First-principles data

We ran LAK on r²SCAN geometries on an O atom (bonded to 2 In and 1 Ga; to 3 In and 1 Ga without the defect; 3.69 Å from the defect) at an O vacancy (charge 0; the missing O was bonded to 2 In and 1 Zn; nearest metals In at 1.6 Å, In at 1.9 Å, Zn at 3.4 Å, Zn at 3.4 Å and Zn at 3.5 Å) in amorphous InGaZnO4 of low density (5.53 g/cm³) (remark: such values missed their lab check; a learned potential made the glass) and found that its ¹⁷O QCC (C_Q) is 3.81 MHz.